DFT results

Within rev-vdW-DF2//r²SCAN+rVV10, the reaction O-H* + HfCpCl3 → O-HfCl3* + CpH (HfCpCl3 = trichloro(cyclopentadienyl)hafnium) on a-Al2O3 (7.2 OH/nm²) (1.11 nm² cell) (remark: r2SCAN+rVV10 missed its lab check on barriers; a higher saddle may lie on the way; one patch of a glass that a learned potential made; other bonds change too; the slab has a lower form) is found to have an apparent barrier (transition state vs. separated reactants) of -0.48 eV.

The reaction O-[C4H12NSi]* + Hf(MeCp)2Me2 → O-Hf(MeCp)2Me* + [C4H12NSi]Me (Hf(MeCp)2Me2 = dimethylbis(methylcyclopentadienyl)hafnium) at a full inhibitor layer of bis(dimethylamino)dimethylsilane (bound by SiMe2(NMe2)2 + H* → SiC4H12N* + C2H7N; 1.7 per nm²) on a-HfO2 (6.7 OH/nm²) (1.19 nm² cell) was studied in r²SCAN+rVV10 (remark: not checked against measurements; from a constrained structure, not a true saddle; one patch of a glass that a learned potential made; other bonds change too), where its apparent barrier (transition state vs. separated reactants) equals 3.05 eV.

The reaction O-H* + HfCl4 → O-HfCl3* + HCl (first ligand exchange) on hydroxylated monoclinic ZrO2(-111), with 2.3 terminal OH, 2.3 bridging OH and 2.3 H2O per nm² (1.33 nm² cell) was studied in r²SCAN+rVV10 (remark: this method missed its lab check on barriers; a higher saddle may lie on the way; a lower path may exist), where its ΔE‡ relative to separated reactants equals -1.34 eV and its ΔE‡_rev (adsorbed products → TS) equals 0.98 eV.

Within rev-vdW-DF2//r²SCAN+rVV10, the reaction O-[C5H15N2Si]* + MoCl5 → O-MoCl4* + [C5H15N2Si]Cl at a full inhibitor layer of tris(dimethylamino)(methyl)silane (bound by SiMe(NMe2)3 + H* → SiC5H15N2* + C2H7N; 1.4 per nm²) on a-SiO2 (4.1 OH/nm²) (1.45 nm² cell) (remark: not checked against measurements; one patch of a glass that a learned potential made; the slab has a lower form) is found to have an apparent barrier (transition state vs. separated reactants) of 1.31 eV, a ΔE, separated reactants → adsorbed products of 0.12 eV and a reaction energy to the fully separated products, referenced to the separated reactants of 0.32 eV.

Within HSE06-D3(BJ)//r²SCAN+rVV10 with a CCSD(T) cluster correction, the etch step (*Si)GeBr3 + H(g) → *Si• + GeHBr3(g) (H• breaking the last Ge-Si back bond, from the Ge side) on Si(111), with one H on each top Si atom (1.15 nm² cell) (remark: this method missed its lab check on barriers; semilocal DFT tends to lower or remove radicals' barriers; the saddle covers only a later part of the step) is found to have an energy of the transition state relative to the isolated reactants of 0.18 eV.

Within HSE06-D3(BJ)//r²SCAN+rVV10, the reaction [C5H7O2]* + Mo(C6H6)2 → [C5H7O2]Mo(C6H6)* + C6H6 at a full inhibitor layer of acetylacetone (enol) (bound by Hacac + NH2* → C5H7O2* + NH3; 3.4 per nm²) on a-Si3N4 with 4.3 NH2/nm² and 4.3 NH/nm² (1.16 nm² cell) (remark: not checked against measurements; a structure isn't fully relaxed; from a constrained structure, not a true saddle; its edge-sharing tetrahedra may be unusually reactive; one patch of a glass that a learned potential made; the slab has a lower form; the top may be a constrained point on the way into the layer) is found to have an apparent barrier (transition state vs. separated reactants) of 1.34 eV.

The reaction Ru(tmm)(CO)3 → C7H5O3Ru* + H* (by C-H scission; Ru(tmm)(CO)3 = tricarbonyl(trimethylenemethane)ruthenium) at a full inhibitor layer of benzaldehyde (bound by benzaldehyde → C7H5O* + ½ H2; 2.5 per nm²), less one molecule per cell, on bare Ru(0001) (1.57 nm² cell) was studied in rev-vdW-DF2//r²SCAN+rVV10 (remark: not checked against measurements), where its apparent barrier (transition state vs. separated reactants) equals -0.04 eV, its activation barrier from the adsorbed state equals 0.61 eV, its ΔE‡ shift of the TS level by the inhibitor (inhibited − uninhibited, best site on each) equals 3.00 eV and its ΔE, separated reactants → adsorbed products equals -0.42 eV.

Within optB88-vdW//r²SCAN+rVV10, the reaction MoO2Br2 → MoO2Br* + Br* at a full inhibitor layer of acetic acid (bound by AcOH → C2H3O* + O* + ½ H2; 3.9 per nm²), less one molecule per cell, on bare Mo(110) (1.54 nm² cell) (remark: not checked against measurements; an unconfirmed saddle) is found to have an apparent barrier (transition state vs. separated reactants) of -2.17 eV and an activation barrier from the adsorbed state of 0.63 eV.

The reaction O-H* + Ru(EtCp)2 → O-Ru(EtCp)* + EtCpH (Ru(EtCp)2 = bis(ethylcyclopentadienyl)ruthenium) at a full inhibitor layer of butanethiol (bound by BuSH + OH* → C4H9S* + H2O; 5.2 per nm²), less one molecule per cell, on a-InGaZnO4 (6.9 OH/nm²) (1.16 nm² cell) was studied in HSE06-D3(BJ)//r²SCAN+rVV10 (remark: not checked against measurements; a higher saddle may lie on the way; a lower path may exist; a spectator ligand has slipped on or left its metal; one patch of a glass that a learned potential made; the reference layer relaxed to a lower form; the slab has a lower form), where its apparent barrier (transition state vs. separated reactants) equals 3.99 eV, its activation barrier from the adsorbed state equals 4.73 eV and its ΔE‡ shift of the TS level by the inhibitor (inhibited − uninhibited, best site on each) equals 3.27 eV.

The reaction SiCl3CH3(g) → SiCl2CH3* + Cl* (dissociative adsorption) at two neighbouring atoms of a step's edge (bare Si and bare Si) on 4H-SiC(000-1) with single-bilayer steps and hydrogen passivation everywhere but the reaction site (2.62 nm² cell) was studied in r²SCAN+rVV10 (remark: this method missed its lab check on barriers; a barrierless path may exist; a higher saddle may lie on the way; a spin crossing wasn't calculated; a structure isn't fully relaxed; its electronic state is in doubt), where its apparent activation energy (TS relative to the separated reactants) equals 0.06 eV.

The reaction Al-O + H2O → Al-OH + H-O of one molecule with one Al-O bond in HfAl2O5 in the amorphous state (mean over 2 typical bonds) was studied in r²SCAN on r²SCAN+rVV10 geometries (remark: barely checked against measurements; a learned potential made the glass; probably about 0.2 eV too low, to judge by coupled cluster on molecules; the search is unsure in glasses with a metal; many such bonds gave no path; the molecule may have easier ways to react; at some sites the attacked bond doesn't fully break; at some sites a higher saddle may lie on the way; at some sites it includes a lasting rearrangement of the glass), where its saddle-point energy (isolated molecule + pristine glass taken as zero) equals 1.56 eV.

The reaction [C12H28NSi]* + Hf(NMe2)4 → NMe2* + [C12H28NSi]Hf(NMe2)3* (Hf(NMe2)4 = tetrakis(dimethylamido)hafnium) at a full inhibitor layer of (dimethylamino)dimethyl(octyl)silane (bound by SiMe2(nOct)(NMe2) → SiC12H28N* + ½ H2; 1.3 per nm²) on bare Cu(111) (1.48 nm² cell) was studied in r²SCAN+rVV10 (remark: not checked against measurements; an unconfirmed saddle), where its apparent barrier (transition state vs. separated reactants) equals 1.11 eV and its activation barrier from the adsorbed state equals 1.87 eV.

Within r²SCAN on r²SCAN+rVV10 geometries, the reaction Si-N + H2S → Si-SH + H-N of one molecule with one Si-N bond in amorphous Si36N22C28H54 (SiCN:H, [H] = 39 at.%) (at one 1.71 Å bond picked for a low transition state, with the attacked Si bonded to 4 N, and the leaving N to 1 H and 2 Si at angles of 112° and 127° to the bond) (remark: barely checked against measurements; the glass is a bond-switching model; probably about 0.2 eV too low, to judge by coupled cluster on molecules; the attacked bond doesn't fully break; a higher saddle may lie on the way; the product is barely a minimum) is found to have a saddle-point energy (isolated molecule + pristine glass taken as zero) of 0.47 eV and an energy barrier relative to the most stable pre-reaction complex at the bond of 0.58 eV.

Within rev-vdW-DF2 on r²SCAN+rVV10 geometries, the reaction Si-N + HBr → Si-Br + H-N of one molecule with one Si-N bond in amorphous Si2N2O (at one 1.72 Å bond picked for a low transition state, with the attacked Si bonded to 1 O and 3 N, and the leaving N to 3 Si at angles of 87° and 122° to the bond) (remark: barely checked against measurements; a learned potential made the glass; probably about 0.2 eV too low, to judge by coupled cluster on molecules; the highest of 2 saddles; the attacked bond doesn't fully break) is found to have a saddle-point energy (isolated molecule + pristine glass taken as zero) of 0.68 eV and an energy barrier relative to the most stable pre-reaction complex at the bond of 0.20 eV.

The reaction B-O + H2 → B-H + H-O of one molecule with one B-O bond in borophosphosilicate glass with three B and two P to 14 Si (modelled as Si28B6P4O75) (at one 1.36 Å bond picked for a low product, with the attacked B bonded to 3 O, and the leaving O to 1 B and 1 Si at an angle of 149° to the bond) was studied in PBE0-D3(BJ) on r²SCAN+rVV10 geometries (remark: barely checked against measurements; the glass is a bond-switching model; probably about 0.2 eV too low, to judge by coupled cluster on molecules), where its saddle-point energy (isolated molecule + pristine glass taken as zero) equals 2.04 eV and its energy barrier relative to the most stable pre-reaction complex at the bond equals 2.15 eV.

Within rev-vdW-DF2//r²SCAN+rVV10, the reaction Hf(NEtMe)4 → C12H31HfN4* + H* (by C-H scission; Hf(NEtMe)4 = tetrakis(ethylmethylamido)hafnium) at a full inhibitor layer of acetylacetone (enol) (bound by Hacac → C5H7O2* + ½ H2; 2.7 per nm²), less one molecule per cell, on bare W(110) (1.48 nm² cell) (remark: not checked against measurements; an unconfirmed saddle) is found to have an apparent barrier (transition state vs. separated reactants) of -0.23 eV, an activation barrier from the adsorbed state of 0.68 eV and a ΔE‡ shift of the TS level by the inhibitor (inhibited − uninhibited, best site on each) of 2.60 eV.

Within rev-vdW-DF2//r²SCAN+rVV10, the reaction Ru(dmbd)(CO)3 → Ru(CO)3* + dmbd* (Ru(dmbd)(CO)3 = tricarbonyl(2,3-dimethylbutadiene)ruthenium) at a full inhibitor layer of butanal (bound by butanal → C4H7O* + ½ H2; 5.6 per nm²) on clean TiN(100) (1.78 nm² cell) (remark: not checked against measurements; from a constrained structure, not a true saddle; the inhibitors move aside, over an unknown barrier) is found to have an apparent barrier (transition state vs. separated reactants) of 5.19 eV, an activation barrier from the adsorbed state of 5.76 eV and a ΔE‡ shift of the TS level by the inhibitor (inhibited − uninhibited, best site on each) of 5.68 eV.

Within rev-vdW-DF2 on r²SCAN+rVV10 geometries, the reaction B-C + H2 → B-H + H-C of one molecule with one B-C bond in amorphous SiBCN with 8% H (modelled as Si28B24N54C8H10) (mean over 3 typical bonds) (remark: barely checked against measurements; the glass is a bond-switching model; this glass's gap and easiest reactions may be those of defects; probably about 0.2 eV too low, to judge by coupled cluster on molecules) is found to have a saddle-point energy (isolated molecule + pristine glass taken as zero) of 2.04 eV and an energy barrier relative to the most stable pre-reaction complex at the bond of 2.00 eV.

The reaction Si-H + H2O → Si-OH + H2 of one molecule with one Si-H bond in Si52N56H16 supercell representing Si-rich amorphous SiN:H with 13 at% H (at one 1.49 Å bond picked for a low transition state, with the attacked Si bonded to 1 H, 2 N and 1 Si, and the leaving H to 1 Si) was studied in rev-vdW-DF2 on r²SCAN+rVV10 geometries (remark: barely checked against measurements; the glass is a bond-switching model; probably about 0.2 eV too low, to judge by coupled cluster on molecules), where its saddle-point energy (isolated molecule + pristine glass taken as zero) equals 0.70 eV and its energy barrier relative to the most stable pre-reaction complex at the bond equals 0.69 eV.

Within r²SCAN+rVV10, the reaction Al-O + H2O → Al-OH + H-O of one molecule with one Al-O bond in Zr2Al2O7 in the amorphous state (at one 2.08 Å bond picked as typical, with the attacked Al bonded to 5 O, and the leaving O to 2 Al and 2 Zr at angles of 91°, 94° and 109° to the bond) (remark: barely checked against measurements; a learned potential made the glass; other bonds change too; probably about 0.2 eV too low, to judge by coupled cluster on molecules; the search is unsure in glasses with a metal) is found to have a saddle-point energy (isolated molecule + pristine glass taken as zero) of 1.55 eV and an energy barrier relative to the most stable pre-reaction complex at the bond of 0.70 eV.

The reaction O-H* + MoCl5 → O-MoCl4* + HCl at a full inhibitor layer of acetylacetone (enol) (bound by Hacac + OH* → C5H7O2* + H2O; 3.1 per nm²) on a-Ta2O5 (4.7 OH/nm²) (1.27 nm² cell) was studied in HSE06-D3(BJ)//r²SCAN+rVV10 (remark: not checked against measurements; one patch of a glass that a learned potential made; the slab has a lower form), where its apparent barrier (transition state vs. separated reactants) equals 0.04 eV, its activation barrier from the adsorbed state equals 1.15 eV, its ΔE‡ shift of the TS level by the inhibitor (inhibited − uninhibited, best site on each) equals 2.49 eV, its ΔE, separated reactants → adsorbed products equals -1.52 eV and its reaction energy to the fully separated products, referenced to the separated reactants equals -1.05 eV.

Within rev-vdW-DF2//r²SCAN+rVV10, the ligand transfer F* + Al(CH3)3 → CH3* + AlF(CH3)2, which hands CH3 to a top Sn atom (originally bonded to 6 F) on SnF4(001) (1.65 nm² cell) (remark: r2SCAN+rVV10 missed its lab check on barriers; a higher saddle may lie on the way; a lower path may exist) is found to have an energy of the transition state relative to the isolated reactants of -0.24 eV, a barrier for the reverse step, starting from the adsorbed products of 2.74 eV and an overall activation barrier including product desorption (maximum energy increase from any state to a subsequent one) of 0.90 eV.

Within rev-vdW-DF2//r²SCAN+rVV10, the reaction BH3(g) → BH2* + H* (dissociative adsorption; BH2 goes to the Sb atom and H to the Si atom) at the two atoms of one dimer (bare Si and bare Sb) on clean Si(001)-2x1 (2.36 nm² cell) (remark: r2SCAN+rVV10 missed its lab check on barriers; a higher saddle may lie on the way) is found to have an apparent activation energy (TS relative to the separated reactants) of -0.59 eV.

The reaction Si-OH + NH3 → Si-NH2 + H2O of one molecule with one Si-OH bond in amorphous SiO2 containing one OH for every six silicon atoms (simulated as Si36O75H6) (at one 1.61 Å bond picked as typical, with the attacked Si bonded to 4 O, and the leaving O to 1 H and 1 Si at an angle of 119° to the bond) was studied in PBE0-D3(BJ) on r²SCAN+rVV10 geometries (remark: barely checked against measurements; the glass is a bond-switching model; probably about 0.2 eV too low, to judge by coupled cluster on molecules), where its saddle-point energy (isolated molecule + pristine glass taken as zero) equals 1.28 eV and its energy barrier relative to the most stable pre-reaction complex at the bond equals 1.69 eV.